NbCdBr4 (space group C2/m), on the lattice of NbCdI4 / r2SCAN+D3(BJ) (remark: without LO-TO splitting) / top zone-centre optical mode: 236 cm^-1
PtNiTe4 (space group P2/m) / r2SCAN+D3(BJ) (remark: without LO-TO splitting) / top zone-centre optical mode: 216 cm^-1
Mn4Co4BiSb3 (space group P-43m) / GGA-PBEsol (remark: without LO-TO splitting) / top zone-centre optical mode: 260 cm^-1
MgAgAs-type TiPtGe, uniaxial [001] strain of -1% / SOGGA11 (remark: without LO-TO splitting) / top zone-centre optical mode: 253 cm^-1